Calculated properties

formula	system	method	remark	result
reaction Ni(EtCp)2* → Ni(cyclo[C(CHCH3)CHCHCHCH])(EtCp)* + H* on Ni/Si-terminated NiSi(111) precovered with 7.8 Ni per nm²	1.54 nm² of surface per periodic cell	harmonic transition-state theory on rev-vdW-DF2	this method missed its lab check on clean surfaces' barriers; may be too fast, as any rise to the separated fragments isn't counted	log10 of the reactive uptake coefficient per gas-surface collision at T = 300 °C 0.0
Si2H6* → SiH3SiH2* + H* step on an Ru(10-15) slab with 2.4 Me-amd per nm² already adsorbed	1.69 nm² cell, Me-amd: N,N'-dimethylacetamidinate	harmonic transition-state theory on r²SCAN+rVV10//rev-vdW-DF2	the same calculation in rev-vdW-DF2 missed its lab check on clean surfaces' barriers; any barrier to entering the layer is left out	decadic logarithm of the reactive sticking coefficient at 300 °C in the absence of blocking by the layer 0.0
the reaction HCOOH* → CHOH* + O* on Mo(321) precovered with 2.7 CH2CHCH2 per nm²	1.11 nm² cell	harmonic transition-state theory on optB88-vdW//rev-vdW-DF2	the same calculation in rev-vdW-DF2 missed its lab check on clean surfaces' barriers; any barrier to entering the layer is left out	decadic logarithm of the reactive sticking coefficient at 300 °C in the absence of blocking by the layer 0.0
TaI5* → TaI4* + I* step on Al-terminated Al3Ta(110) at a CH3 precoverage of 7.2 nm⁻²	1.4 nm² of surface per periodic cell	harmonic transition-state theory on r²SCAN+rVV10//rev-vdW-DF2	the same calculation in rev-vdW-DF2 missed its lab check on clean surfaces' barriers; the layer has a lower arrangement that the search missed; the layer rearranges into a higher form than its reference, and a lower one may exist; any barrier to entering the layer is left out; only an estimate, as no saddle converged; may be too fast, as any rise to the separated fragments isn't counted	decadic logarithm of the reactive sticking coefficient at 300 °C in the absence of blocking by the layer -0.5
the reaction IrCp(CO)2* → Ir(CO)2* + (Cp)* on Ir(111) precovered with 3.7 NH per nm²	1.61 nm² cell	harmonic transition-state theory on optB88-vdW//rev-vdW-DF2	the same calculation in rev-vdW-DF2 missed its lab check on clean surfaces' barriers; the layer has a lower arrangement that the search missed; the search may have missed a lower arrangement of the layer; may be too fast, as any rise to the separated fragments isn't counted	decadic logarithm of the reactive sticking coefficient at 300 °C in the absence of blocking by the layer 0.0
Cl loss from SiHCl3* to give SiHCl2* and Cl* on the Si-terminated (112) facet of tetragonal-phase MoSi2 already covered by 8.1 Cl adatoms per nm²	1.24 nm² of surface per periodic cell	harmonic transition-state theory on r²SCAN+rVV10//rev-vdW-DF2	the same calculation in rev-vdW-DF2 missed its lab check on clean surfaces' barriers; the layer has a lower arrangement that the search missed; the surface itself rearranges; the layer rearranges into a higher form than its reference, and a lower one may exist; may include a further rebuilding of the surface	decadic logarithm of the reactive sticking coefficient at 300 °C in the absence of blocking by the layer -27.3
reaction Rh(MeCp)(chd)* → Rh(cyclo[CH2CHCHCHCHCH])(MeCp)* + H* on Rh(211) precovered with 7.9 O per nm²	1.78 nm² cell, chd: 1,3-cyclohexadiene	harmonic transition-state theory on RPBE//rev-vdW-DF2	the surface itself rearranges; the layer rearranges into a higher form than its reference, and a lower one may exist; may be too fast, as any rise to the separated fragments isn't counted	decadic logarithm of the reactive sticking coefficient at 300 °C in the absence of blocking by the layer -40.2
dissociation of adsorbed Ni(CH2CHCH2)2 into adsorbed Ni(CH2CHCH2) and CH2CHCH2 on mixed Al/Ni-terminated NiAl(110) precovered with 12.8 aluminum atoms per nm²	0.94 nm² of surface per periodic cell	harmonic transition-state theory on RPBE//rev-vdW-DF2	the surface itself rearranges; may be too fast, as any rise to the separated fragments isn't counted	log10 of the reactive uptake coefficient per gas-surface collision at T = 300 °C 0.0
reaction IrF6* → IrF5* + F* on Si-terminated IrSi(011) (axes b < a < c) precovered with 7.6 CH3 per nm²	1.57 nm² of surface per periodic cell	harmonic transition-state theory on r²SCAN+rVV10//rev-vdW-DF2	the same calculation in rev-vdW-DF2 missed its lab check on clean surfaces' barriers; the layer rearranges into a higher form than its reference, and a lower one may exist; any barrier to entering the layer is left out; may be too fast, as any rise to the separated fragments isn't counted	decadic logarithm of the reactive sticking coefficient at 300 °C in the absence of blocking by the layer 0.0
transfer of one hydrogen atom from AlH(CH3)2* to the surface, leaving Al(CH3)2*, on CoAl(110) (Al/Co-terminated, 6.6 preadsorbed CH3/nm²)	0.91 nm² of surface per periodic cell	harmonic transition-state theory on rev-vdW-DF2	this method missed its lab check on clean surfaces' barriers	decadic logarithm of the reactive sticking coefficient at 300 °C in the absence of blocking by the layer 0.0
SiHCl3* → SiCl3* + H* on Ta-precovered, Si-terminated TaSi2(10-12) (17.7 Ta/nm²)	1.53 nm² of surface per periodic cell	harmonic transition-state theory on optB88-vdW//rev-vdW-DF2	the same calculation in rev-vdW-DF2 missed its lab check on clean surfaces' barriers; the layer has a lower arrangement that the search missed; the surface itself rearranges; the path may rise further; only an estimate, as no saddle converged; may be too fast, as any rise to the separated fragments isn't counted	log10 of the reactive uptake coefficient per gas-surface collision at T = 300 °C 0.0
reaction SiH2Cl2* → SiHCl2* + H* on Si-terminated tetragonal WSi2(112) precovered with 9.6 CO per nm²	1.24 nm² of surface per periodic cell	harmonic transition-state theory on rev-vdW-DF2	this method missed its lab check on clean surfaces' barriers; the layer has a lower arrangement that the search missed; the surface itself rearranges; counts from the reactant's rearranged layer; the top may be too high, as its layer is in a higher form than the reactant's; the search may have missed a lower arrangement of the layer; may include a further rebuilding of the surface; the layer is metastable; only an estimate, as no saddle converged	decadic logarithm of the reactive sticking coefficient at 300 °C in the absence of blocking by the layer -15.8
MoF6* → MoF5* + F* step on Si-terminated Mo3Si(110) at a N(CH3)2 precoverage of 3.0 nm⁻²	1.35 nm² of surface per periodic cell	harmonic transition-state theory on RPBE//rev-vdW-DF2	the layer rearranges into a higher form than its reference, and a lower one may exist; any barrier to entering the layer is left out; may be too fast, as any rise to the separated fragments isn't counted	decadic logarithm of the reactive sticking coefficient at 300 °C in the absence of blocking by the layer -5.0
reaction Ti(N(CH3)2)2Cl2* → Ti(N(CH3)2)2Cl* + Cl* on Al-terminated γ-TiAl(110) precovered with 3.7 CH3CH(CH2)CH3 per nm²	1.37 nm² of surface per periodic cell	harmonic transition-state theory on RPBE//rev-vdW-DF2	the surface itself rearranges; may include the slab's own magnetism; the layer rearranges into a higher form than its reference, and a lower one may exist; may include a further rebuilding of the surface; getting through the layer probably has a higher barrier; may be too fast, as any rise to the separated fragments isn't counted	decadic logarithm of the reactive sticking coefficient at 300 °C in the absence of blocking by the layer -51.1
dissociation of adsorbed Si3H8 into adsorbed SiH3SiH2 and SiH3 on Si-terminated NbSi2(10-12) with 6.5 preadsorbed Br atoms per nm²	1.53 nm² of surface per periodic cell	harmonic transition-state theory on r²SCAN+rVV10//rev-vdW-DF2	the same calculation in rev-vdW-DF2 missed its lab check on clean surfaces' barriers; the surface itself rearranges; the layer rearranges into a higher form than its reference, and a lower one may exist; only an estimate, as no saddle converged	decadic logarithm of the reactive sticking coefficient at 300 °C in the absence of blocking by the layer -24.2
dissociation of Si3H8* into SiH3SiH2SiH2* and H* on the Si-terminated C54 TiSi2(111) surface precovered with 8.8 Br atoms/nm²	1.36 nm² of surface per periodic cell	harmonic transition-state theory on optB88-vdW//rev-vdW-DF2	the same calculation in rev-vdW-DF2 missed its lab check on clean surfaces' barriers; the layer has a lower arrangement that the search missed; the surface itself rearranges; counts from the reactant's rearranged layer; the top may be too high, as its layer is in a higher form than the reactant's; the search may have missed a lower arrangement of the layer; may include a further rebuilding of the surface; the layer is metastable	decadic logarithm of the reactive sticking coefficient at 300 °C in the absence of blocking by the layer -20.8
the reaction Al(CH3)2Cl* → Al(CH3)2* + Cl* on Al/Ir-terminated IrAl(110) precovered with 2.9 PF3 per nm²	1.02 nm² cell	harmonic transition-state theory on r²SCAN+rVV10//rev-vdW-DF2	the same calculation in rev-vdW-DF2 missed its lab check on clean surfaces' barriers; no saddle was found on the path; may be too fast, as any rise to the separated fragments isn't counted	decadic logarithm of the reactive sticking coefficient at 300 °C in the absence of blocking by the layer 0.0
the reaction AlH3(N(CH3)3)* → AlH3* + N(CH3)3* on Al-terminated RuAl(100) precovered with 22.3 Ru per nm²	1.07 nm² cell	harmonic transition-state theory on rev-vdW-DF2	this method missed its lab check on clean surfaces' barriers; the layer has a lower arrangement that the search missed; the program warned about an electronic state; the layer is metastable; may be too fast, as any rise to the separated fragments isn't counted	log10 of the reactive uptake coefficient per gas-surface collision at T = 300 °C 0.0
reaction SiH4* → SiH3* + H* on Si-terminated CoSi2(111) precovered with 3.4 acac per nm²	1.49 nm² cell, acac: acetylacetonate	harmonic transition-state theory on optB88-vdW//rev-vdW-DF2	the same calculation in rev-vdW-DF2 missed its lab check on clean surfaces' barriers; the layer has a lower arrangement that the search missed; the surface itself rearranges; counts from the reactant's rearranged layer; the top may be too high, as its layer is in a higher form than the reactant's	decadic logarithm of the reactive sticking coefficient at 300 °C in the absence of blocking by the layer -11.7
the reaction AlCpI2* → AlCpI* + I* on Al/Rh-terminated RhAl(110)	-	harmonic transition-state theory on optB88-vdW//rev-vdW-DF2	the same calculation in rev-vdW-DF2 missed its lab check on barriers	log10 of the reactive uptake coefficient per gas-surface collision at T = 300 °C 0.0
reaction Cu(P(CH3)3)(acac)* → Cu(acac)* + P(CH3)3* on Al-terminated θ-CuAl2(001) precovered with 15.9 Al per nm²	1.83 nm² cell, acac: acetylacetonate	harmonic transition-state theory on optB88-vdW//rev-vdW-DF2	the same calculation in rev-vdW-DF2 missed its lab check on clean surfaces' barriers; may be too fast, as any rise to the separated fragments isn't counted	log10 of the reactive uptake coefficient per gas-surface collision at T = 300 °C 0.0
reaction Pt(CH3)3(Cp)* → Pt(CH3)2(Cp)* + CH3* on Si-terminated PtSi(011) (axes b < a < c) precovered with 2.5 H per nm²	1.58 nm² of surface per periodic cell	harmonic transition-state theory on r²SCAN+rVV10//rev-vdW-DF2	the same calculation in rev-vdW-DF2 missed its lab check on clean surfaces' barriers; any barrier to entering the layer is left out; only an estimate, as no saddle converged; may be too fast, as any rise to the separated fragments isn't counted	decadic logarithm of the reactive sticking coefficient at 300 °C in the absence of blocking by the layer -1.0